Simulation summary

amorphous In-Zn-O with In:Zn = 1:1, In atom (neighbours O at 2.11, 2.12, 2.17, 2.19 and 2.30 Å; nearest metal In at 3.17 Å; 7.27 Å from the defect) at an O vacancy holding one H (charge 0; as H on metal; the missing O was bonded to 2 In and 2 Zn; nearest metals In at 2.0 Å, Zn at 2.1 Å, In at 2.2 Å, Zn at 2.3 Å and Zn at 3.0 Å) | LAK on r2SCAN geometries (remark: a learned potential made the glass; it may ionize in a larger cell; this form is never the stable one in HSE06) | s-like net spin within the atom's PAW radius: 0.004 electrons | p-projected spin density integrated over the atomic PAW sphere: 0.002 electrons | spin-up minus spin-down d occupation in the atom's PAW sphere: 0.000 electrons